{"formula": "NbWIrCu", "sg": "Pmm2, #25", "xc": "GGA-PBEsol", "softest optical mode frequency at q = 0 (negative if unstable) [cm-1]": 87.66, "electron-phonon interaction constant lambda": 0.467, "electronic mean free path ℓ at room temperature [nm]": 5.442}
{"formula": "NaAlSbH", "sg": "P6₃mc, #186", "xc": "GGA-PBEsol", "softest optical mode frequency at q = 0 (negative if unstable) [cm-1]": 42.46, "one-third of the trace of the high-frequency dielectric tensor": 7.947, "direction-averaged n(0)": 2.819, "ne − no": -0.705}
{"formula": "Ir3Zn", "sg": "Pmmm", "xc": "GGA-PBEsol", "softest optical mode frequency at q = 0 (negative if unstable) [cm-1]": 120.9, "electron-phonon interaction constant lambda": 0.354, "electronic mean free path ℓ at room temperature [nm]": 6.173}
{"formula": "Cd2Zn2STe2Se", "sg": "Pm", "xc": "LDA", "softest optical mode frequency at q = 0 (negative if unstable) [cm-1]": 29.91}
{"formula": "BaYB₂O₆", "sg": "R3̄, #148", "xc": "GGA-PBEsol", "softest optical mode frequency at q = 0 (negative if unstable) [cm-1]": 41.86}
{"formula": "TaNbV₃", "sg": "Cm, #8", "case": "at 12 gigapascals", "xc": "SevenNet-0 (machine-learned potential)", "softest optical mode frequency at q = 0 (negative if unstable) [cm-1]": 94.13}
{"formula": "alpha-Al₄SiC₄", "xc": "r²SCAN", "softest optical mode frequency at q = 0 (negative if unstable) [cm-1]": 84.61}
{"formula": "Hg₄SSe₂Te", "sg": "P3m1, #156", "xc": "GGA-PBEsol", "softest optical mode frequency at q = 0 (negative if unstable) [cm-1]": 16.36, "isotropic average of the lattice thermal conductivity tensor at room temperature [W m-1 K-1]": 0.515, "phonon thermal conductivity perpendicular to the c-axis at room temperature [W m-1 K-1]": 0.523, "average κL at room temperature (isotopically pure) [W m-1 K-1]": 0.515}
{"formula": "Li2MgGa", "sg": "Fm-3m", "xc": "BEEF-vdW", "softest optical mode frequency at q = 0 (negative if unstable) [cm-1]": 157.3}
{"formula": "SnGe", "sg": "P3m1, #156", "case": "at 3 gigapascals", "xc": "GGA-PBEsol", "softest optical mode frequency at q = 0 (negative if unstable) [cm-1]": 29.58}
{"formula": "Ga₂At₃", "sg": "I4₁/amd, #141", "case": "(110) biaxial strain, ε = -0.75%", "xc": "LDA", "softest optical mode frequency at q = 0 (negative if unstable) [cm-1]": -35.72}
{"formula": "Na₄InI₅", "sg": "Immm, #71", "xc": "PET-MAD-S 1.6 (machine-learned potential)", "softest optical mode frequency at q = 0 (negative if unstable) [cm-1]": 24.80}